When LaNi$_2$Si$_2$ in I4/mmm, #139 is calculated with DFT-r2SCAN, the ratio of the second-largest to the largest principal plasma energy is 0.83, the solar absorptance α$_s$ (flat surface) is 46 %, the luminous transmittance in daylight (10 nm film) is 37 %, the −Re(ε)/Im(ε) at a wavelength of 633 nm is 0.00, the reflectance at 633 nm is 40 % and the reflectance difference between polarizations at 633 nm is 14 points.

We ran DFT-r2SCAN on Cd$_2$In$_3$ in I-43d, #220 and found that its ratio of the second-largest to the largest principal plasma energy is 1, its solar absorptance α$_s$ (flat surface) is 13 %, its luminous transmittance in daylight (10 nm film) is 21 %, its −Re(ε)/Im(ε) at a wavelength of 633 nm is 2.17, its reflectance at 633 nm is 87 % and its reflectance difference between polarizations at 633 nm is 0 points.

We ran DFT-r2SCAN on CaAl$_3$ in P6$_3$/mmc, #194 and found that its ratio of the second-largest to the largest principal plasma energy is 0.93, its solar absorptance α$_s$ (flat surface) is 28 %, its luminous transmittance in daylight (10 nm film) is 17 %, its −Re(ε)/Im(ε) at a wavelength of 350 nm is 0.99, its reflectance at 350 nm is 69 % and its reflectance difference between polarizations at 350 nm is 9 points.

When Zr$_3$Se$_4$ in Cmmm, #65 is calculated with DFT-r2SCAN, the ratio of the second-largest to the largest principal plasma energy is 0.75, the solar absorptance α$_s$ (flat surface) is 44 %, the luminous transmittance in daylight (200 nm film) is 0.00 %, the −Re(ε)/Im(ε) at a wavelength of 555 nm is 0.25, the reflectance at 555 nm is 34 % and the reflectance difference between polarizations at 555 nm is 15 points.

When SrCaF in P4/nmm is calculated with DFT-r2SCAN, the ratio of the second-largest to the largest principal plasma energy is 0.66, the solar absorptance α$_s$ (flat surface) is 43 %, the luminous transmittance in daylight (10 nm film) is 73 %, the −Re(ε)/Im(ε) at a wavelength of 633 nm is 1.21, the reflectance at 633 nm is 62 % and the ⟨ε$_2$^inter⟩ (λ = 800–2500 nm) is 16.5.

We ran DFT-r2SCAN on Ag5In12Sn in I422 and found that its ratio of the second-largest to the largest principal plasma energy is 1, its solar absorptance α$_s$ (flat surface) is 16 %, its luminous transmittance in daylight (10 nm film) is 16 %, its −Re(ε)/Im(ε) at a wavelength of 633 nm is 1.51, its reflectance at 633 nm is 83 % and its reflectance difference between polarizations at 633 nm is 2 points.

We ran DFT-r2SCAN on Hf$_8$C$_4$N$_3$ in C2/m, #12 and found that its ratio of the second-largest to the largest principal plasma energy is 0.93, its solar absorptance α$_s$ (flat surface) is 48 %, its luminous transmittance in daylight (10 nm film) is 34 %, its −Re(ε)/Im(ε) at a wavelength of 633 nm is 0.00, its reflectance at 633 nm is 49 % and its reflectance difference between polarizations at 633 nm is 1 points.

When CaGaN in P4/nmm, #129 is calculated with DFT-r2SCAN, the ratio of the second-largest to the largest principal plasma energy is 1, the solar absorptance α$_s$ (flat surface) is 53 %, the luminous transmittance in daylight (10 nm film) is 61 %, the −Re(ε)/Im(ε) at a wavelength of 633 nm is 0.00, the reflectance at 633 nm is 49 % and the reflectance difference between polarizations at 633 nm is 23 points.